AMSET without the carriers' screening of phonons (r2SCAN's bands fitted to HSE06's, with spin-orbit coupling) run on Mg2SeS (P-4m2) finished: POP share of the total electron scattering rate at 900 K (pure crystal) = 97 %, n-type power factor anisotropy at 900 K (AMSET, best-axis peak over worst-axis value at the same doping) = 1.2, (S²σ)_max along the best-performing axis (n-type, T = 900 K, AMSET) = 4.5 μW/(cm K²), electrical conductivity at an electron concentration of 10¹⁹ cm⁻³ and 900 K (AMSET) = 34 S/cm, electron mobility at n = 10¹⁹ cm⁻³ and 900 K (AMSET) = 21 cm² V⁻¹ s⁻¹
AMSET without the carriers' screening of phonons (r2SCAN's bands fitted to HSE06's, with spin-orbit coupling) run on K2GeSe3 (P-1) finished: POP share of the total electron scattering rate at 900 K (pure crystal) = 95 %, n-type power factor anisotropy at 900 K (AMSET, best-axis peak over worst-axis value at the same doping) = 5.9, (S²σ)_max along the best-performing axis (n-type, T = 900 K, AMSET) = 2.3 μW/(cm K²), electrical conductivity at an electron concentration of 10¹⁹ cm⁻³ and 900 K (AMSET) = 1 S/cm, electron mobility at n = 10¹⁹ cm⁻³ and 900 K (AMSET) = 1 cm² V⁻¹ s⁻¹
AMSET without the carriers' screening of phonons (r2SCAN's bands fitted to HSE06's, with spin-orbit coupling) run on CaYO(BO3) (Pnma) finished: POP share of the total electron scattering rate at 900 K (pure crystal) = 99 %, n-type power factor anisotropy at 900 K (AMSET, best-axis peak over worst-axis value at the same doping) = 15.2, (S²σ)_max along the best-performing axis (n-type, T = 900 K, AMSET) = 3.2 μW/(cm K²), electrical conductivity at an electron concentration of 10¹⁹ cm⁻³ and 900 K (AMSET) = 5 S/cm, electron mobility at n = 10¹⁹ cm⁻³ and 900 K (AMSET) = 3 cm² V⁻¹ s⁻¹
AMSET without the carriers' screening of phonons (r2SCAN's bands fitted to HSE06's, with spin-orbit coupling) run on Sr4Cu2O7 (P2_1/c) finished: POP share of the total electron scattering rate at 900 K (pure crystal) = 98 %, n-type power factor anisotropy at 900 K (AMSET, best-axis peak over worst-axis value at the same doping) = 2.7, (S²σ)_max along the best-performing axis (n-type, T = 900 K, AMSET) = 0.9 μW/(cm K²), electrical conductivity at an electron concentration of 10¹⁹ cm⁻³ and 900 K (AMSET) = 0.00 S/cm, electron mobility at n = 10¹⁹ cm⁻³ and 900 K (AMSET) = 0.0 cm² V⁻¹ s⁻¹
AMSET without the carriers' screening of phonons (r2SCAN's bands fitted to HSE06's, with spin-orbit coupling) run on Cd4Se3S (Pmn2_1) finished: POP share of the total electron scattering rate at 900 K (pure crystal) = 95 %, n-type power factor anisotropy at 900 K (AMSET, best-axis peak over worst-axis value at the same doping) = 1.1, (S²σ)_max along the best-performing axis (n-type, T = 900 K, AMSET) = 4.5 μW/(cm K²), electrical conductivity at an electron concentration of 10¹⁹ cm⁻³ and 900 K (AMSET) = 104 S/cm, electron mobility at n = 10¹⁹ cm⁻³ and 900 K (AMSET) = 65 cm² V⁻¹ s⁻¹
AMSET without the carriers' screening of phonons (r2SCAN's bands fitted to HSE06's, with spin-orbit coupling) run on LaWN3 (R3c) finished: POP share of the total electron scattering rate at 900 K (pure crystal) = 73 %, n-type power factor anisotropy at 900 K (AMSET, best-axis peak over worst-axis value at the same doping) = 1.3, (S²σ)_max along the best-performing axis (n-type, T = 900 K, AMSET) = 20.6 μW/(cm K²), electrical conductivity at an electron concentration of 10¹⁹ cm⁻³ and 900 K (AMSET) = 9 S/cm, electron mobility at n = 10¹⁹ cm⁻³ and 900 K (AMSET) = 5 cm² V⁻¹ s⁻¹
AMSET without the carriers' screening of phonons (r2SCAN's bands fitted to HSE06's, with spin-orbit coupling) run on rubidium tungstate (Rb2WO4) (C2/m) finished: POP share of the total electron scattering rate at 900 K (pure crystal) = 99 %, n-type power factor anisotropy at 900 K (AMSET, best-axis peak over worst-axis value at the same doping) = 3.2, (S²σ)_max along the best-performing axis (n-type, T = 900 K, AMSET) = 1.9 μW/(cm K²), electrical conductivity at an electron concentration of 10¹⁹ cm⁻³ and 900 K (AMSET) = 4 S/cm, electron mobility at n = 10¹⁹ cm⁻³ and 900 K (AMSET) = 3 cm² V⁻¹ s⁻¹
AMSET without the carriers' screening of phonons (r2SCAN's bands fitted to HSE06's, with spin-orbit coupling) run on CaAl2Sb2O7 (R32) finished: POP share of the total electron scattering rate at 900 K (pure crystal) = 96 %, n-type power factor anisotropy at 900 K (AMSET, best-axis peak over worst-axis value at the same doping) = 60.7, (S²σ)_max along the best-performing axis (n-type, T = 900 K, AMSET) = 7.0 μW/(cm K²), electrical conductivity at an electron concentration of 10¹⁹ cm⁻³ and 900 K (AMSET) = 4 S/cm, electron mobility at n = 10¹⁹ cm⁻³ and 900 K (AMSET) = 2 cm² V⁻¹ s⁻¹
AMSET without the carriers' screening of phonons (r2SCAN's bands fitted to HSE06's, with spin-orbit coupling) run on wurtzite-derived orthorhombic zinc tin nitride (Pna2_1) finished: POP share of the total electron scattering rate at 900 K (pure crystal) = 96 %, n-type power factor anisotropy at 900 K (AMSET, best-axis peak over worst-axis value at the same doping) = 1.1, (S²σ)_max along the best-performing axis (n-type, T = 900 K, AMSET) = 6.5 μW/(cm K²), electrical conductivity at an electron concentration of 10¹⁹ cm⁻³ and 900 K (AMSET) = 175 S/cm, electron mobility at n = 10¹⁹ cm⁻³ and 900 K (AMSET) = 109 cm² V⁻¹ s⁻¹
AMSET without the carriers' screening of phonons (r2SCAN's bands fitted to HSE06's, with spin-orbit coupling) run on Mg3CdO4 (Pmn2_1) finished: POP share of the total electron scattering rate at 900 K (pure crystal) = 87 %, n-type power factor anisotropy at 900 K (AMSET, best-axis peak over worst-axis value at the same doping) = 1.0, (S²σ)_max along the best-performing axis (n-type, T = 900 K, AMSET) = 2.7 μW/(cm K²), electrical conductivity at an electron concentration of 10¹⁹ cm⁻³ and 900 K (AMSET) = 18 S/cm, electron mobility at n = 10¹⁹ cm⁻³ and 900 K (AMSET) = 11 cm² V⁻¹ s⁻¹
AMSET without the carriers' screening of phonons (r2SCAN's bands fitted to HSE06's, with spin-orbit coupling) run on GaAlSb2 (I-42d), temperature: 900, bands: hse06, carriers: electrons, doping: 19 finished: POP share of the total electron scattering rate at 900 K (pure crystal) = 53 %, 1/τ_POP (electrons, pure crystal, 900 K) = 23.9 per ps, electrical conductivity at an electron concentration of 10¹⁹ cm⁻³ and 900 K (AMSET) = 190 S/cm, n-type Seebeck coefficient S (10¹⁹ cm⁻³, 900 K, AMSET) = -429 uV/K
AMSET without the carriers' screening of phonons (r2SCAN's bands fitted to HSE06's, with spin-orbit coupling) run on Cs2Sn2O3 (Pnma) finished: POP share of the total electron scattering rate at 900 K (pure crystal) = 94 %, n-type power factor anisotropy at 900 K (AMSET, best-axis peak over worst-axis value at the same doping) = 3.4, (S²σ)_max along the best-performing axis (n-type, T = 900 K, AMSET) = 4.4 μW/(cm K²), electrical conductivity at an electron concentration of 10¹⁹ cm⁻³ and 900 K (AMSET) = 1 S/cm, electron mobility at n = 10¹⁹ cm⁻³ and 900 K (AMSET) = 1 cm² V⁻¹ s⁻¹